CsPd5BiS2 (space group P4/mmm) by DFT (PBEsol) => magnetic moment 0.0 μ_B/atom
LuRh3B2 (space group P6/mmm), wavelength: 633, thickness: 10 by r²SCAN+rVV10, for the best-conducting or the mean polarisation => lowest plasmon energy ħω_p (highest-conductivity or averaged polarization) 13.05 eV